DFT results

compound & space group & functional & reflectance dip wavelength [nm] & dip reflectivity R$_{dip}$ [%] \\
\hline
TiTa3C4 & Pm-3m & r2SCAN & 420 & 29 \\
CaLa$_2$Pt$_4$Ge$_3$ & P$\bar{4}$m2 & r2SCAN & 400 & 37 \\